DFT results

A sheet of Pt3TiTeSe7 (space group Cm) (2 layers) was studied in rev-vdW-DF2 (remark: doubtful), where its ionization potential equals 5.48 eV.
Pt substituting for Ag in Y3Ag3SnSe8 (space group R-3m) (1 in 6) was studied in PBEsol, where its ΔE_sub equals 0.73 eV.
Within HSEsol, the (100) surface of Cd4ZnS5 (space group Imm2) (8.1 Å film) is found to have a theoretical smallest valence-to-conduction band gap at the same k-point of 2.695 eV.
Within PBEsol, Fe on the Si site (Fe_Si) in Si2CN4 (space group Pc, monoclinic) (1 of 8 replaced) (remark: doubtful) is found to have a theoretical largest gap near EF of 2.103 eV.